When gaseous ZrCl3(NSi2H6) (name: trichloro(disilylamido)zirconium) is calculated with ωB97X-D3(BJ), the shortest Zr–Cl bond length (central atom to ligand) is 2.329 Å, the longest centre–ligand distance r_max(Zr–Cl) is 2.343 Å, the r(Zr-N) is 2.001 Å, the smallest Cl–Zr–Cl valence angle is 108 deg, the θ_max(Cl–Zr–Cl) is 115 deg and the θ_min(Cl–Zr–N) is 101 deg. We ran r2SCAN meta-GGA on the (112)[1-10] symmetric tilt grain boundary in C11b WSi2 (remark: not checked against measurements) and found that its interfacial energy of the grain boundary is 1.663 J/m^2 and its V_exc per unit area is 0.39 Å. We ran a collision-limit estimate on ωB97M-V//PBE0-D3(BJ) on the gas-phase reaction NbCl4 → NbCl3 + Cl (remark: not checked against measurements) and found that its log10 of the upper-bound first-order rate constant (s⁻¹) in the high-pressure limit at 200 °C is -26.4, its log10 of the upper-bound first-order rate constant (s⁻¹) in the high-pressure limit at 300 °C is -18.8 and its log10 of the upper-bound first-order rate constant (s⁻¹) in the high-pressure limit at 400 °C is -13.5. We ran RPBE on the bcc Mo Σ17(530)/[001] symmetric tilt GB with C solute atoms (solute concentration per unit boundary area: 1.15 nm⁻²) (remark: the same calculation in r2SCAN missed its lab check) and found that its strongest-binding-site segregation energy, relative to the most stable site in bulk Mo (negative if bound) is -2.02 eV.